Computed values

PET-OMAD-S+D3(BJ) (machine-learned potential) gives GaS3Sc (P3m1) a volume of 19.8 Å³/atom.
PBEsol gives O substituting for N (next to 2 Al) in In2Al2N3P (Cm) (1 in 12) a lattice constant a of 12.79 Å, a lattice constant b of 3.502 Å, a lattice constant c of 6.073 Å, a mean distance from the doped site to its 2 nearest neighbours of 1.853 Å and a change in volume per atom of 1.053 %.